Simulation summary

* amorphous InGaZnO4, O atom (bonded to 1 Ga and 3 Zn; 3.91 Å from the defect) at an O vacancy (charge +2; the missing O was bonded to 2 In and 2 Zn; nearest metals Zn at 2.1 Å, In at 2.3 Å, In at 2.4 Å, Zn at 2.6 Å and Ga at 3.2 Å): r2SCAN (remark: not checked against measurements; a learned potential made the glass; without the cell's charged background, about 0.2 eV higher per unit of positive charge; with the core hole its sign may differ) O 1s binding energy shift in the initial-state approximation, relative to the O mean in the pristine film 0.50 eV, defect-induced initial-state shift in the O 1s binding energy of the same atom 0.16 eV
* α-cristobalite SiO2(101) surface with 4.9 NH2/nm², band of the Si-N stretch of NH2 bonded to Si (mixed with the motion of the slab's own bonds; one mode per cell) at the reacting site after the step N-H* + Hf(NEtMe)4 → N-Hf(NEtMe)3* + HNEtMe, 1.6 nm² per periodic cell: r2SCAN+rVV10 (remark: one of several forms of this termination; the product may have lower forms) mean bond length ⟨r⟩ of the stretching bonds 1.684 Å, interatomic force constant along the bond axis, from the Cartesian Hessian 25.1 eV/Å², proportion of the band due to the named motion 61 %